First-principles data

[HSE06+D3(BJ)] HfTeSe4 (P2/m, monoclinic): electron effective mass = 0.19 mₑ
[r2SCAN] HgCd2SSe2 (Cmc21, orthorhombic): electron effective mass = 0.07 mₑ
[r2SCAN] CdAg2GeTe4 (I-4, tetragonal): electron effective mass = 0.05 mₑ
[r2SCAN+D3(BJ)] Bi2TeSeS (C2/m, monoclinic): electron effective mass = 0.13 mₑ
[rVV10] W2SeTe3 (Pmc21) (remark: doubtful): electron effective mass = 0.51 mₑ
[r2SCAN+rVV10] GaAgMg2S4 (I-42m, tetragonal): electron effective mass = 0.24 mₑ
[LAK] In2RbCsBr4 (C2, monoclinic): electron effective mass = 0.64 mₑ
[BEEF-vdW] LaAuO3 (P21/m) (remark: doubtful): electron effective mass = 2.36 mₑ